Simulation summary

Zn₃CdS₄ (#215); HSE06 hybrid DFT (remark: doubtful: it includes the strain energy of another functional's geometry); ΔE_f: -0.9 eV per atom
Sn3Te2I2 (C2/m); rVV10; ΔE_f: -0.5 eV per atom